2H-GaSb, +2.4% [11$\bar{2}$0] uniaxial strain by PBEsol -> V/N 28.9 Å^3/atom